Computed values

According to r²SCAN+rVV10, digallium pentatelluride (Ga₂Te₅) [#36] (temperature: 300) has a maximum directional lattice thermal conductivity at 300 K from the Boltzmann transport equation with r2SCAN of 5.71 W/m-K, a Tr(κ_L)/3 of the isotopically pure material at 300 K (BTE, r2SCAN functional) of 2.67 W/m-K, a four-phonon scattering fraction for heat-carrying modes at 300 K from the Boltzmann transport equation with r2SCAN of 10.8 %, a phonon mean free path at which the normalized cumulative κ_L reaches 0.5 (BTE with r2SCAN, T = 300 K) of 26.4 nm, a lattice thermal conductivity κ_a at 300 K from r2SCAN BTE calculations of 5.71 W/m-K and a κ_L along b at 300 K (r2SCAN, phonon BTE) of 1.49 W/m-K. At the r2SCAN level, Li2AuTaTe4 [P-42m] (temperature: 300) shows a maximum directional lattice thermal conductivity at 300 K from the Boltzmann transport equation with r2SCAN of 3.63 W/m-K, a Tr(κ_L)/3 of the isotopically pure material at 300 K (BTE, r2SCAN functional) of 2.15 W/m-K, a four-phonon contribution to the total scattering rate of heat-carrying phonons at 300 K (r2SCAN) of 40 %, a phonon mean free path at which the normalized cumulative κ_L reaches 0.5 (BTE with r2SCAN, T = 300 K) of 83.2 nm, a lattice thermal conductivity κ_a at 300 K from r2SCAN BTE calculations of 1.39 W/m-K and a κ_L along b at 300 K (r2SCAN, phonon BTE) of 1.39 W/m-K.